DFT results

r2SCAN+rVV10 gives TlAuSnTe2 (thallium gold tin telluride) (P2/c, No. 13) a states at the Fermi level per eV per atom of its element (Te 5p) of 0.082.